Calculated properties

Heusler FeCo2In (Fm-3m), (110) surface, 8.3 Å film / RPBE / E_vac − E_F: 4.34 eV
TaMo₄(010) (Fmmm, orthorhombic), 6.7 Å thick film / DFT-LDA / E_vac − E_F: 4.99 eV
YB₂, (112̄0) slab, approximately 12 Å thick / DFT (r2SCAN) / E_vac − E_F: 2.95 eV
ThCr2Si2-type BaCo₂As₂(101) (I4/mmm, tetragonal), 11.4 Å thick film / DFT-LDA / E_vac − E_F: 3.94 eV
TaNbS₂Se₂, neutral V_Ta defect in a sheet, 36-atom simulation cell / DFT (PBE) / E_vac − E_F: 5.12 eV
SnGe₄C(112̄0) (P3m1, trigonal), 7.7 Å thick film / DFT (PBE) / E_vac − E_F: 4.09 eV
ZrSe₃ (P2₁/m, monoclinic), nanosheet, 2-layer / rev-vdW-DF2 / E_vac − E_F: 5.39 eV
Ti₃CN₂(010) (C2/c, monoclinic), 9.0 Å thick film / DFT (PBE) / E_vac − E_F: 3.32 eV
V₃GeN(110) (Cmcm, orthorhombic), 5.7 Å thick film / DFT (r2SCAN) / E_vac − E_F: 3.93 eV
WMo₂(001) (Fmmm, orthorhombic), 20.0 Å thick film / DFT-LDA / E_vac − E_F: 4.54 eV
MoFeAl(100) (I4mm, tetragonal), 5.7 Å thick film / DFT (PBEsol) (remark: doubtful) / E_vac − E_F: 4.27 eV
YCl (R-3m), sheet, 1 layer / rev-vdW-DF2 / E_vac − E_F: 4.98 eV
MgZnAsCl (P3m1, trigonal), nanosheet, 2-layer / PBE+D3(BJ) (remark: doubtful) / E_vac − E_F: 2.64 eV
HfAl (P-6m2), (11-20) surface, 10.7 Å film / DFT (PBEsol) / E_vac − E_F: 3.35 eV
Mo₃ReS₅Te₃ (Cm, monoclinic), nanosheet, 2-layer / DFT (PBEsol) (remark: doubtful) / E_vac − E_F: 4.70 eV
HfVGe, (001) slab, with a thickness of about 7 Å, orientation given in the ordered crystal's own axes / DFT (PBEsol) / E_vac − E_F: 3.33 eV